Computed values

rhombohedral Al5Ga3P7As (space group R3m, no. 160), +0.75% (0001) biaxial strain by HSE06 => unit-cell parameter a 3.910 Å, unit cell dimension c 75.82 Å, calculated density 3.155 g cm⁻³, average nearest-neighbor distance ⟨d_NN⟩ 2.373 Å, distance from gallium to the closest atom in its first coordination shell 2.371 Å, longest Ga–neighbour distance in the first coordination sphere 2.386 Å
Mg4La2PtLi (space group Amm2) by PBEsol => K_0 47 GPa
orthorhombic Al2Ba3Ge2 (space group Immm, no. 71) by PBEsol => K_0 35 GPa
cubic TiBaO3, -0.8% (001) biaxial strain by r²SCAN => E_strain 2.018 meV atom⁻¹, average in-plane stress (σ_xx + σ_yy)/2 (tensile > 0) -2.897 GPa
monoclinic Mg3BaGe8O20 (space group Pm, no. 6) by r²SCAN => m_e* 0.32 m_e
orthorhombic BaSeCl (space group Immm, no. 71) by PBEsol (remark: doubtful) => harmonic mean of the directional hole effective masses 1.522 m_e
monoclinic LuYSi2O7 (space group C2, no. 5), cell parameters taken from YLuGe2O7 by r²SCAN (remark: doubtful) => harmonic mean of the directional hole effective masses 2.945 m_e
tetragonal Ni9HoSi2 (space group I41/amd, no. 141) by PBE => average volume per atom 12 Å³ per atom
rhombohedral Cu2AuBa (space group R-3m, no. 166) by PET-OMat-S (machine-learned potential) => K_0 50 GPa
tetragonal Fe9Co2Mn (space group P4/mmm, no. 123) by PBEsol (remark: doubtful) => average volume per atom 10 Å³ per atom
monoclinic Zr2HfMn2S8 (space group C2/m, no. 12) by r²SCAN => heat of formation -1.6 eV atom⁻¹
eta-Sn4Au (space group Ccce, no. 68) by HISS => density of electronic states g(E) within roughly 0.2 eV on either side of the Fermi level 0.363 states/eV per atom
trigonal Bi2AcLi3 (space group P-3m1, no. 164) by PBEsol => frequency of the lowest Γ-point optical mode (negative values denote imaginary frequencies) 61.63 1/cm
Ba2HfSe4 (space group P21/m) by r2SCANh => theoretical E_g (direct) 3.097 eV
Ti3TaCo4Ga4 (space group Pmm2) by MACE-MPA-0 (machine-learned potential) (remark: without LO-TO splitting) => top zone-centre optical mode 263 1/cm
trigonal ZrTi2Se5Te (space group P3m1, no. 156), -3% (0001) biaxial strain by r2SCAN+rVV10 => unit-cell parameter a 3.564 Å, unit cell dimension c 18.98 Å, calculated density 5.643 g cm⁻³, average nearest-neighbor distance ⟨d_NN⟩ 2.603 Å, distance from selenium to the closest atom in its first coordination shell 2.516 Å, longest Se–neighbour distance in the first coordination sphere 2.654 Å